## the transition state in the aqueous cleavage of the Ge-H bond of GeH(GeH3)2-H (a cluster model of germanium) by HCl, 3 further explicit waters, etchant at 1 mol/L, its parts already together, direct path with no adduct; at this point: Ge-Cl forms, Ge-H breaks and 2 H transfers
B3LYP-D4/C-PCM results
Ge–H distance to the leaving group: 1.787 Å
imaginary-mode frequency ν<sub>i</sub> (magnitude): 766 cm-1
forming Ge–Cl bond distance: 2.717 Å
entering group–reaction centre–leaving group angle: 177 degrees

## clean (110) facet of Mo, reaction Mo(C6H6)2 → C12H11Mo* + H* (by C-H scission) at a full inhibitor layer of aniline (bound by aniline → C6H6N* + ½ H2; 2.6 per nm²), at a gas pressure of 10 Pa, in a 1.54 nm² simulation cell
transition-state theory on rev-vdW-DF2//r2SCAN+rVV10 results
remark: not checked against measurements; an unconfirmed saddle; the inhibitors move aside, over an unknown barrier; with estimated vibrations
k<sub>B</sub> T² d ln k/dT for the reaction from the adsorbed state at 250 °C: 1.71 eV
log10[k(250 °C)/s⁻¹] for the adsorbed precursor state reacting: -4.8
base-10 logarithm of the reverse rate coefficient in s⁻¹ at 250 °C: 10.7

## clean anatase TiO<sub>2</sub>(001) with adsorbed SiCl<sub>4</sub>, non-dissociative adsorption, θ = 0.78 nm⁻²
HSE06-D3//r2SCAN+rVV10 results
remark: not checked against measurements; the real surface's reconstruction is left out; at best metastable, as a reacted form is lower in r2SCAN+rVV10
adsorption energy (negative if bound): -2.25 eV

## reaction Mo(CO)2(N2)(g) + e⁻ → Mo(CO)(N2)⁻(g) + CO⁺(g) + e⁻
B2GP-PLYP-D3(BJ)//ωB97X-D3(BJ) results
remark: not checked against measurements; the double hybrid and the other functionals disagree; a ground state's spin is unsure
thermodynamic energy threshold E<sub>thr</sub> at 0 K: 16.15 eV